Computed values

Formula  Symmetry  System  Method  Remark  Result  lab value
monoclinic Ti2Ta2Nb2C3  C2/m, No. 12  under uniaxial strain of +1.5% in the [100] direction, other dimensions fixed  PBEsol  -  calculated VBM–CBM gap 0.00 eV  -
Mg3GeS2Se2  Cmmm  -  r2SCAN  -  ρ_calc 3.876 g/cm³; average nearest-neighbor distance ⟨d_NN⟩ 2.675 Å; a-axis lattice constant 7.649 Å; cell length b 10.76 Å; c 3.828 Å; ⟨d_NN⟩ (Mg site, 6-fold coordination) 2.688 Å  -
triclinic C4N5S3  P-1, No. 2  at 4.5 GPa  MS-PBEl  -  D(E) averaged from about 0.4 eV below to about 0.4 eV above E_F 0.144 states/eV per atom  -
rhombohedral Hg3Be2S5  R3m, No. 160  -  HSE06  -  heat of formation -0.44 eV atom⁻¹  -
K4HF3  Pm-3m  -  PET-MAD-S 1.6 (machine-learned potential)  -  heat of formation -2.30 eV atom⁻¹  -
monoclinic Ga2Al6N6AsP  Cm, No. 8  uniaxially strained by +3% along [100]  HSE06  -  calculated VBM–CBM gap 0.24 eV  -
CoSc2O  R-3m  -2% uniaxial strain along [0001]  PET-OMat-S (machine-learned potential)  -  atomic volume 14.3 Å^3/atom  -
hexagonal CaGaAsO  P63mc, No. 186  -  r2SCAN  -  heat of formation -1.80 eV atom⁻¹  -
orthorhombic ZnGa3  Cmmm, No. 65  -  AM05  -  D(E) averaged from about 0.2 eV below to about 0.2 eV above E_F 0.327 states/eV per atom; avg. Fermi velocity v_F 12.84 10⁵ m/s  -
tetragonal BiFeO3  P4mm, No. 99  -  MN15-L  -  net spin moment 0.00 μB per atom  BiFeO3 (perovskite): saturation moment per atom = 0.01 μB (in a saturating field, 5 K, weak ferromagnetism of canted antiferromagnet, epitaxial film, SQUID magnetometry)
tetragonal BaCu2O2  I41/amd, No. 141  -  B3PW91  -  calculated direct band gap 3.050 eV  -
tetragonal MnRh2In4  P4/mmm, No. 123  -  r2SCAN  -  average nearest-neighbor distance ⟨d_NN⟩ 2.754 Å; a-axis lattice constant 4.527 Å; c 6.413 Å; ⟨d_NN⟩ (In site, 12-fold coordination) 2.997 Å  -
CrAsSiO  Pmma  -  PET-OMat-S (machine-learned potential)  -  lowest zone-center optical phonon frequency (negative if imaginary) -169.3 cm^-1  -
rhombohedral Ca3NiVO6  R-3c, No. 167  -  MACE-MPA-0 (machine-learned potential)  without LO-TO splitting  highest phonon wavenumber at q = 0 (without LO–TO splitting) 660 cm^-1  -
orthorhombic MgCu2SiS4  Pmn21, No. 31  under biaxial strain of +1% in the (001) plane  r2SCAN  -  calculated VBM–CBM gap 2.18 eV  unstrained MgCu2SiS4 (orthorhombic, Pmn21): band gap = 3.2 eV
rhombohedral C12H12CrO6  R3, No. 146  at 1.5 GPa  HSE06+D3(BJ)  -  lowest zone-center optical phonon frequency (negative if imaginary) 83.79 cm^-1  -
tetragonal ScTiN2  P4/mmm, No. 123  -  r2SCAN  -  ρ_calc 4.820 g/cm³; average nearest-neighbor distance ⟨d_NN⟩ 2.179 Å; a-axis lattice constant 3.091 Å; c 4.359 Å; ⟨d_NN⟩ (Ti site, 6-fold coordination) 2.183 Å  -
monoclinic BaSrTiSe4  P21/m, No. 11  -  HSE06  -  calculated direct band gap 2.693 eV  -
orthorhombic Pb2MgZnS4  Pmmm, No. 47  -  SevenNet-0 (machine-learned potential)  -  lowest zone-center optical phonon frequency (negative if imaginary) -159.8 cm^-1  -
WC-type TaN  -  under biaxial strain of -3.6% in the (10-10) plane  MACE-MPA-0 (machine-learned potential)  -  strain energy per atom 72.99 meV per atom; average in-plane normal stress (+ tensile, − compressive) -31.89 GPa  -
tetragonal Sr3Tl  P4/mmm, No. 123  -  LDA  doubtful: it relaxed to a cell whose proportions differ from the given one's by over 8%  lowest zone-center optical phonon frequency (negative if imaginary) 53.91 cm^-1  -
tetragonal Ag5FBr4  I4/mmm, No. 139  -  WC  -  heat of formation -0.54 eV atom⁻¹  -
trigonal Co9CuSn2  P-3m1, No. 164  -  MACE-MPA-0 (machine-learned potential)  -  Hill shear modulus 31.11 GPa; Young's modulus (Voigt–Reuss–Hill average) 88.27 GPa; elastic constant C11 278.8 GPa; elastic constant C12 142.4 GPa; elastic constant C13 126.6 GPa; elastic constant C33 283.4 GPa  -
cubic LiScPdNi  F-43m, No. 216  -  PBEsol  -  heat of formation -0.43 eV atom⁻¹  -
trigonal Sn2HfSSe5  P3m1, No. 156  -  mTASK  -  electron effective mass 0.43 mₑ  -
Pu4SeS3  Pm-3m  -  PBEsol+SOC  -  D(E) averaged from about 0.2 eV below to about 0.2 eV above E_F 3.011 states/eV per atom; maximum local spin moment 4.751 Bohr magnetons; largest magnitude of the atomic orbital moment μ_L 2.112 Bohr magnetons  -
GaB3N2P2  -  2D slab, uniaxial strain of -2% in the sheet plane, transverse to the shortest primitive vector  r2SCAN  -  strain energy per atom 5.495 meV per atom; uniaxial stress (tension positive) -4.236 N/m  -
orthorhombic Mn2PtPdNi4  Pmm2, No. 25  -  WC  -  net spin moment 1.21 μB per atom  -
tetragonal MgZn3Se4  P-4m2, No. 115  same cell size and shape as CdZn3Se4  BLYP  -  calculated direct band gap 1.296 eV  -
orthorhombic RuAl2  Cmcm, No. 63  -  PBEsol  -  D(E) averaged from about 0.2 eV below to about 0.2 eV above E_F 0.370 states/eV per atom; Hill shear modulus 95.80 GPa; Young's modulus (Voigt–Reuss–Hill average) 243.1 GPa; ΔE relative to Fddd 87.02 meV per atom; isotropic Poisson ratio (VRH) 0.269; speed of sound (longitudinal, polycrystalline) 6.959 km/s  -
monoclinic PtCo2Cu2Al5  C2/m, No. 12  -  r2SCAN  -  ⟨d_NN⟩ (Pt site, 10-fold coordination) 2.584 Å  -
orthorhombic CdB2O4  Cccm, No. 66  -  PBEsol  -  S-wave velocity of the polycrystalline material 3.413 km/s; θ_D from elastic constants 537.9 K  -